Simulation summary

Q: What does DFT-r2SCAN give for a Sr-on-Ca substitution in intermetallic Ca₂Rh₃Pt (No. 166) (1 in 8)?
A: The mean density of states in a window of roughly ±0.4 eV centred on EF is 0.770 states/eV per atom.

Q: What does DFT-HSE06 give for a neutral Ir-on-In antisite in MgIr2In (P4/mmm) (32-atom cell)?
A: The mean density of states in a window of roughly ±0.4 eV centred on EF is 0.303 states/eV per atom.

Task: estimate the DFT-PBEsol result for a Se-on-S substitution (5-fold site) in rubidium uranium copper sulfide (RbUCuS₃) (No. 63) (1 in 18).
Answer: mean density of states in a window of roughly ±0.4 eV centred on EF 0.959 states/eV per atom, spin polarisation near the Fermi level 97.10 %, total spin moment per cell 12 μB and highest spin moment of any atom 1.776 μB

Q: What does DFT-r2SCAN give for a neutral Mg vacancy in MgRuCoGe (F-43m) (32-atom cell)?
A: The mean density of states in a window of roughly ±0.4 eV centred on EF is 0.706 states/eV per atom.

Task: estimate the DFT-HSE06 result for a neutral missing Si atom (next to 4 Co, 2 Ni and 2 Si) in Co₂Ni₂GeSi₃ (No. 6) (32-atom cell).
Answer: mean density of states in a window of roughly ±0.4 eV centred on EF 0.219 states/eV per atom

Task: estimate the DFT-PBEsol result for neutral Ag on the Cu site in L12 AgCu₃ (No. 221) (32-atom cell).
Answer: mean density of states in a window of roughly ±0.4 eV centred on EF 0.304 states/eV per atom

Q: What does HISS give for Al₂NP (No. 115) (remark: doubtful: the average over energy may be far from the value at the Fermi level itself, and can even change the other way)?
A: The mean density of states in a window of roughly ±0.4 eV centred on EF is 0.026 states/eV per atom.

Task: estimate the DFT-PBEsol result for a Tl-on-Al substitution (11-fold site) in δ-Pd₂Al₃ (No. 164) (1 in 27).
Answer: mean density of states in a window of roughly ±0.4 eV centred on EF 0.243 states/eV per atom

Task: estimate the BEEF-vdW result for a neutral missing Zr atom (8-fold site) in zirconium cobalt silicide (Zr₃CoSi₃) (No. 12) (42-atom cell).
Answer: mean density of states in a window of roughly ±0.4 eV centred on EF 0.583 states/eV per atom

Q: What does DFT-HSE06 give for a vanadium-on-Ta substitution in tantalum boride (TaB) (No. 63) (1 in 14)?
A: The mean density of states in a window of roughly ±0.4 eV centred on EF is 0.182 states/eV per atom.

Task: estimate the TASK result for an Ag-on-Au substitution in intermetallic Nb₆RuAu (No. 200) (1 in 4).
Answer: mean density of states in a window of roughly ±0.4 eV centred on EF 0.712 states/eV per atom

Task: estimate the DFT-r2SCAN result for a C-on-N substitution (site 1 of 4) in hafnium zirconium nitride (HfZr₆N₇) (No. 139) (7.14% C).
Answer: mean density of states in a window of roughly ±0.4 eV centred on EF 0.303 states/eV per atom